Hf3TiNb2CoSb2 [No. 38] was studied in r²SCAN, where its formation energy equals -0.37 eV/atom.